{"formula": "Ti5Si3 (titanium silicide)", "sg": "P6_3/mcm, no. 193", "case": "interstitial silver (Ag_i) diffusion", "xc": "DFT-r2SCAN", "Ag magnetic moment at the saddle point [μ_B]": 0.0, "transition-state relaxation volume [Å^3]": 20.2, "closest Ag-Ti contact in the saddle-point configuration [Å]": 2.32, "closest Ag-Si contact in the saddle-point configuration [Å]": 2.89}
{"formula": "Ta2C (tantalum carbide)", "sg": "P-3m1, no. 164", "case": "silver diffusing by the vacancy mechanism, on Ta's site, paired with a vacancy of Ta", "xc": "DFT-r2SCAN", "local magnetic moment on Ag in the most stable configuration [μ_B]": 0.0, "ground-state relaxation volume [Å^3]": -1.0, "d_min(Ag-C) in the lowest-energy configuration [Å]": 2.45, "d_min(Ag-Ta) in the lowest-energy configuration [Å]": 2.84}
{"formula": "Ni", "sg": "Fm-3m, no. 225", "case": "silver impurity atom on the (111) facet, unreconstructed, with the A step (close-packed, with a square microfacet), on the vicinal (557) surface with terraces 12.0 Å wide, one Ag per 7.3 Å of step, with Ag in place of a top-layer Ni atom in the terrace's middle", "xc": "RPBE on rescaled PBEsol geometries", "local magnetic moment on Ag [μ_B]": 0.0}
{"formula": "Ti2AlC (titanium aluminum carbide)", "sg": "P6_3/mmc, no. 194", "case": "interstitial silver (Ag_i) diffusion", "xc": "DFT-r2SCAN", "Ag magnetic moment at the saddle point [μ_B]": 0.0, "transition-state relaxation volume [Å^3]": 14.5, "closest Ag-Al contact in the saddle-point configuration [Å]": 2.31, "closest Ag-Ti contact in the saddle-point configuration [Å]": 2.62}